DFT results

compound	space group	method	cell volume per atom [Å³ per atom]
Cd₃HgS₃Te	No. 1	HSE06	28
Sc₈BiSb₃S₄	No. 42	r2SCAN	22
Cu₂PdCo₄Pt	No. 123	MACE-MPA-0 (machine-learned potential)	12
NaLi₅Te₂F₂	No. 139	PET-MAD-S 1.6 (machine-learned potential)	16